First-principles data

- Ba2SrTeO6 (R-3), V on Te's site, in the growth that favours it most: r2SCAN with HSE06 band edges (remark: further charges may be stable) formation energy at the VBM for charge state +1 0.20 eV, formation energy at the VBM for charge state 0 2.14 eV, formation energy at the VBM for charge state -1 3.72 eV, formation energy at the VBM for charge state -2 7.75 eV
- orthorhombic LaSb3O9 (Cmcm), native O interstitial, optimal growth conditions for forming the defect: r2SCAN with HSE06 band edges formation energy at the VBM for charge state +2 0.31 eV
- tetragonal perovskite SrHfO3, Al incorporated on the Hf sublattice, optimal growth conditions for forming the defect: r2SCAN with HSE06 band edges (remark: further charges may be stable; The perfect crystal gains by a distortion that a defect or a carrier set off in another calculation, so it is probably unstable at 0 K, and these numbers are for the undistorted form) formation energy at the VBM for charge state 0 1.59 eV, formation energy at the VBM for charge state -1 2.76 eV
- orthorhombic MgTe2O5 (Pbcn), native Mg interstitial, optimal growth conditions for forming the defect: r2SCAN with HSE06 band edges (remark: further charges may be stable) formation energy at the VBM for charge state +1 2.25 eV
- rhombohedral Sc2(CN2)3 (R-3c), native N interstitial, equilibrated with the crystal's decomposition phases: r2SCAN with HSE06 band edges formation energy at the VBM for charge state +1 0.84 eV
- thortveitite (Sc2Si2O7) (C2/m), interstitial Sc, in the growth that favours it most: r2SCAN with HSE06 band edges (remark: further charges may be stable) formation energy at the VBM for charge state +1 -0.18 eV
- tetragonal ordered Ba0.5Sr0.5AgTeF (P4mm), Ni incorporated on the Ag sublattice, optimal growth conditions for forming the defect: r2SCAN with HSE06 band edges formation energy at the VBM for charge state +1 0.23 eV
- A-type La2O3, W incorporated on the La sublattice, optimal growth conditions for forming the defect: r2SCAN with HSE06 band edges (remark: further charges may be stable) formation energy at the VBM for charge state -3 16.60 eV
- rhombohedral Ag2Ta4O11 (silver tantalum oxide) (R-3c), W incorporated on the Ta sublattice, Wyckoff position 6b (0, 0, 0), chemical potentials fixed by the host's decomposition products: r2SCAN with HSE06 band edges formation energy at the VBM for charge state +1 -1.32 eV, formation energy at the VBM for charge state 0 2.01 eV, formation energy at the VBM for charge state -1 5.52 eV, formation energy at the VBM for charge state -2 9.27 eV
- scheelite-type HfGeO4, Nb incorporated on the Hf sublattice, optimal growth conditions for forming the defect: r2SCAN with HSE06 band edges formation energy at the VBM for charge state +1 -2.84 eV, formation energy at the VBM for charge state 0 0.82 eV, formation energy at the VBM for charge state -1 5.98 eV
- stannite Cu2HgSnS4, Gd incorporated on the Hg sublattice, optimal growth conditions for forming the defect: r2SCAN with HSE06 band edges (remark: further charges may be stable) formation energy at the VBM for charge state +1 0.72 eV, formation energy at the VBM for charge state 0 1.41 eV
- hexagonal Mg2Ti3O8 (magnesium titanium oxide) (P63mc), Nb incorporated on the Ti sublattice, optimal growth conditions for forming the defect: r2SCAN with HSE06 band edges (remark: further charges may be stable) formation energy at the VBM for charge state +1 -3.40 eV, formation energy at the VBM for charge state 0 0.18 eV
- double perovskite Ca3WO6, Cl incorporated on the O sublattice, 4e site at (0.26, 0.73, 0.43), most favorable growth conditions for the defect: r2SCAN with HSE06 band edges (remark: further charges may be stable) formation energy at the VBM for charge state 0 1.78 eV
- hexagonal antiperovskite Ba3SbN, S incorporated on the N sublattice, optimal growth conditions for forming the defect: r2SCAN+rVV10 with HSE06 band edges (remark: further charges may be stable) formation energy at the VBM for charge state +1 -0.29 eV, formation energy at the VBM for charge state 0 1.14 eV
- BaNb2O6 (Pbam), Nb vacancy, in the growth that favours it most: r2SCAN with HSE06 band edges formation energy at the VBM for charge state +3 3.01 eV, formation energy at the VBM for charge state +2 3.71 eV, formation energy at the VBM for charge state 0 5.88 eV, formation energy at the VBM for charge state -1 7.74 eV, formation energy at the VBM for charge state -2 9.77 eV, formation energy at the VBM for charge state -3 11.70 eV
- monoclinic Sr2ScSbO6 (P21/c), Sc vacancy, optimal growth conditions for forming the defect: r2SCAN with HSE06 band edges formation energy at the VBM for charge state +3 2.56 eV